{"compound": "In2(N2H6)F8·2H2O", "space_group": "P-1", "method": "r2SCAN+rVV10", "hull distance [meV per atom]": 38, "cohesion energy [eV per atom]": 3.74, "density [g cm⁻³]": 3.40}
{"compound": "KNO3 phase IV", "space_group": "Pnma", "method": "r2SCAN + spin-orbit coupling", "valence-band spin-splitting energy [meV]": 0.00, "valence-band spin-splitting coefficient α [eV Å]": 0.00, "spin splitting of the conduction band [meV]": 0.00, "conduction-band spin-splitting constant α [eV Å]": 0.00}
{"compound": "SrCoGe3", "space_group": "I4mm, tetragonal", "method": "DFT (r2SCAN)", "ωp [eV]": 3.63, "vF,rms [×10⁵ m/s]": 5.02, "product of electrical resistivity ρ and carrier mean free path λ [×10⁻¹⁶ Ω m²]": 19.3, "smallest principal plasma frequency [eV]": 3.24, "maximum plasma frequency [eV]": 4.29, "ρλ along the most favorable axis [×10⁻¹⁶ Ω m²]": 14.1}
{"compound": "Ca2CuAu3Ga4", "space_group": "P-4m2", "method": "DFT (r2SCAN)", "CIE 1976 lightness": 87, "color coordinate a*": -3, "CIELAB b*": 6, "chroma in the CIE L*a*b* colour space": 6}
{"compound": "AgCrHfS4", "space_group": "Imma, orthorhombic", "method": "DFT (r2SCAN)", "compression modulus [GPa]": 82}
{"compound": "C5H12GaN", "space_group": "P21/c, monoclinic", "method": "r2SCAN+rVV10", "cell volume per atom [Å^3/atom]": 8.6}
{"compound": "MnIr3", "space_group": "Pmm2, orthorhombic", "method": "DFT (r2SCAN)", "total DOS at the Fermi energy calculated with SOC [per eV per atom]": 0.76, "cohesive energy Ec including the spin-orbit interaction [eV per atom]": 5.82}
{"compound": "La5Cu2Bi", "space_group": "I4/mcm", "method": "DFT (r2SCAN)", "bismuth 6s occupation number per atom": 1.6, "Bi 6s-band center vs. EF (occupied states) [eV]": -10.95, "bismuth 6p occupation number per atom": 3.6, "Bi 6p-band center vs. EF (occupied states) [eV]": -2.57}
{"compound": "Ba6P2N", "space_group": "P21/c, monoclinic", "method": "r2SCAN+rVV10", "m*_DOS (electrons) [m_e]": 1.4, "effective density of states at the conduction band edge at 300 K [cm⁻³]": 4.2e+19, "energy separation to the next conduction band of the same spin [eV]": 0.08, "separation between the spin-up and spin-down conduction band minima [eV]": 0.03, "mh* [m_e]": 1.9, "valence-band density-of-states effective mass [m_e]": 2.2}
{"compound": "CaPd6Sb4", "space_group": "P-6m2, hexagonal", "method": "DFT (r2SCAN)", "mean Ca Bader volume [Å³]": 14.4, "mean Pd Bader volume [Å³]": 19.0, "mean Sb Bader volume [Å³]": 21.8}
{"compound": "Li2HfTiIr2Sn2", "space_group": "P-4m2, tetragonal", "method": "DFT (r2SCAN)", "electron effective mass m* [m_e]": 1.10}
{"compound": "La3AuGeS7", "space_group": "P63, hexagonal", "method": "DFT (r2SCAN)", "EFG tensor eigenvalue Vzz for La [×10²¹ V/m²]": -7.49, "η of the EFG at La": 0.96, "magnitude of the La quadrupole coupling constant [MHz]": 37.3, "highest ν_NQR(La) [MHz]": 7.21, "EFG tensor eigenvalue Vzz for Ge [×10²¹ V/m²]": -2.32, "η of the EFG at Ge": 0.00}